* half-Heusler YPdBi (F-43m), neutral yttrium-on-bismuth antisite, 24-atom simulation cell, with respect to the elemental phases: MACE-MPA-0 (machine-learned potential) E_form 2.3 eV
* Ag8Al3 (C2/m), (100)-oriented surface, t_film = 8.8 Å: HSE06 computed bandgap 0.0 eV
* TiMo2S6 (Cm), 2D sheet, 2L: r²SCAN+D3(BJ) cleaving energy 0.5 J m-2
* Al3BAs4 (Cm): GFN1-xTB (tight binding) Debye temperature from elastic constants 306.5 K
* Ge15Si (Cm), neutral silicon-site vacancy, supercell of 64 atoms: r2SCAN avg. 1NN radial relaxation around the defect (+ outward, − inward) -0.345 Å, largest displacement of a host atom 0.496 Å
* NaNiO2 (P21/c): PBEsol+DMFT largest long-lived d-shell local moment in the paramagnetic state 1.003 μ_B, max. instantaneous d moment 1.370 μ_B, mass enhancement factor 3.928
* TiTaMo3 (Fmm2), (010) surface, 6.8 Å film: EAM (force field) surface energy σ 2.0 J m-2
* Sc2FeCo3 (P63/mmc): HSE06 (remark: doubtful: it includes the strain energy of another functional's geometry) formation energy -0.2 eV atom⁻¹